Formula  System  Method  Remark  Thermochemical threshold at 0 K [eV]
gas-phase dissociative electron attachment e⁻ + iPrNH2 → NHiPr⁻ + H  parent molecule: isopropylamine  CCSD(T)//ωB97X-D3(BJ)  not checked against measurements  3.49
gas-phase DEA reaction RuO₂Br₂ + e⁻ → RuO₂Br + Br⁻  -  r2SCAN-D4//ωB97X-D3(BJ)  not checked against measurements  -1.19
reaction Zr(NH₂)₃(g) + e⁻ → Zr(NH₂)₂⁻(g) + NH₂(g)  -  r2SCAN-D4//ωB97X-D3(BJ)  not checked against measurements  4.00
electron ionization of gaseous LaO with loss of a neutral oxygen atom to leave La⁺ + 2e⁻  -  CCSD(T)//ωB97X-D3(BJ)  not checked against measurements; an atom's spin-orbit lowering may be too small  13.59
gas-phase ion-pair formation e⁻ + ZnMe(NHtBu) → ZnMe⁻ + NHtBu⁺ (rearranged) + e⁻  -  B2GP-PLYP-D3(BJ)//ωB97X-D3(BJ)  not checked against measurements  7.54
gas-phase dissociative ionization e⁻ + Nb(NtBu)(OH)2 → Nb(NtBu)(OH) + OH⁺ + 2 e⁻  -  PBE0-D3(BJ)//ωB97X-D3(BJ)  not checked against measurements; a ground state's spin is unsure  18.17
gas-phase dissociative electron attachment e⁻ + BMeF2 → BMeF + F⁻  -  r2SCAN-D4//ωB97X-D3(BJ)  not checked against measurements  3.94
F-atom loss on electron ionization of gaseous AsO₂F (products: AsO₂⁺ + F + 2 e⁻)  -  PBE0-D3(BJ)//ωB97X-D3(BJ)  not checked against measurements  14.42
the gas-phase dissociative ionization e⁻ + AlMe2(vinyl) → AlMe(vinyl)⁺ + CH3 + 2 e⁻  -  CCSD(T)//ωB97X-D3(BJ)  not checked against measurements  9.80
electron-induced ion-pair dissociation of gaseous V(SiH₃)₃ into SiH₃⁻ and rearranged V(SiH₃)₂⁺  -  r2SCAN-D4//ωB97X-D3(BJ)  not checked against measurements  6.28
gas-phase dissociative ionization e⁻ + AsH2(NEt2) → AsH2 + NEt2⁺ (rearranged) + 2 e⁻  -  r2SCAN-D4//ωB97X-D3(BJ)  not checked against measurements  7.21
gas-phase dissociative ionization e⁻ + Ni(CO)(PMe3) → Ni(PMe3) + CO⁺ + 2 e⁻  -  B2GP-PLYP-D3(BJ)//ωB97X-D3(BJ)  not checked against measurements; a ground state's spin is unsure  16.68
gas-phase dissociative ionization e⁻ + Ga(NMe3) → Ga⁺ + NMe3 + 2 e⁻  -  PBE0-D3(BJ)//ωB97X-D3(BJ)  not checked against measurements  6.59
Cl-atom loss on electron ionization of gaseous YCl₃(OH₂) (products: YCl₂(OH₂)⁺ + Cl + 2 e⁻)  -  B2GP-PLYP-D3(BJ)//ωB97X-D3(BJ)  not checked against measurements  11.28
gas-phase dissociative electron attachment e⁻ + disilazane → SiH3NHSiH2 + H⁻  -  PBE0-D3(BJ)//ωB97X-D3(BJ)  not checked against measurements  3.07
the gas-phase dissociative electron attachment e⁻ + Pd(allyl)F → PdF + allyl⁻  -  CCSD(T)//ωB97X-D3(BJ)  not checked against measurements  2.60
gas-phase dissociative ionization e⁻ + In(SiMe3)Cl2 → InCl2⁺ + SiMe3 + 2 e⁻  -  ωB97M-V//ωB97X-D3(BJ)  not checked against measurements  11.01
gas-phase ion-pair formation e⁻ + MoCl3(PMe3)2 → MoCl2(PMe3)2⁺ + Cl⁻ + e⁻  -  r2SCAN-D4//ωB97X-D3(BJ)  not checked against measurements; a ground state's spin is unsure  5.92
the gas-phase dissociative ionization e⁻ + Ga(SMe)3 → Ga(SMe)2⁺ + SMe + 2 e⁻  -  r2SCAN-D4//ωB97X-D3(BJ)  not checked against measurements  10.01
gas-phase dissociative electron attachment e⁻ + SnF4(SMe2) → SnF3(SMe2) + F⁻  -  PBE0-D3(BJ)//ωB97X-D3(BJ)  not checked against measurements  1.28
dissociative electron ionisation of isolated Mo(CO)₅(N₂) (products: Mo(CO)₄(N₂), CO⁺, 2 e⁻)  -  ωB97M-V//ωB97X-D3(BJ)  not checked against measurements  15.73
gas-phase dissociative electron attachment e⁻ + MoO(OEt) → Mo(OEt)⁻ + O  -  CCSD(T)//ωB97X-D3(BJ)  not checked against measurements; some of this molecule's thresholds have a large triples correction  6.09
the gas-phase dissociative ionization e⁻ + CaI → Ca⁺ + I + 2 e⁻  -  PBE0-D3(BJ)//ωB97X-D3(BJ)  not checked against measurements  8.97
gas-phase electron-impact dissociative ionization e + CHF=CF → C₂HF⁺ + F + 2e  parent molecule: 1,2-difluorovinyl radical  r2SCAN-D4//ωB97X-D3(BJ)  not checked against measurements  13.56